crystal & space group & case & method & result & measured \\
\hline
Zn$_7$S$_3$Te$_4$ & Imm2, orthorhombic & - & DFT-PBEsol & isotropic aggregate V$_S$ 2.282 km/s; Debye temperature from elastic constants 263.4 K & - \\
AlPd$_2$Pt & Fmmm, orthorhombic & - & vdW-DF-cx & electronic DOS in a window of about ±0.4 eV centered on the Fermi energy 0.585 states/eV per atom & - \\
MnF$_3$ & Pm$\bar{3}$m, cubic & - & DFT-PBEsol & calculated energy gap 0.00 eV & - \\
Zn$_2$Pb$_3$Se$_5$ & C2/m, monoclinic & - & DFT-r2SCAN & ΔH$_f$ -0.59 eV/atom & - \\
CrB-type YGe & - & uniaxial ε_[100] = -3.6%, ε$_⊥$ = 0 & optB88-vdW & calculated energy gap 0.00 eV & unstrained YGe (Cmcm): band gap = 0 eV (metallic, no gap) \\
Ta$_7$Zr & P4/mmm, tetragonal & - & PET-OMat-S (machine-learned potential) & min. optical phonon freq. at Γ (imag. as negative) 61.77 1/cm & - \\
Mg2CdHgSe4 & Pm & +1.5% biaxial strain in the (100) plane & DFT-PBEsol & min. optical phonon freq. at Γ (imag. as negative) 22.06 1/cm & - \\
Sn$_3$Ag & P4/mmm, tetragonal & - & DFT-HSE06 & calculated energy gap 0.00 eV & - \\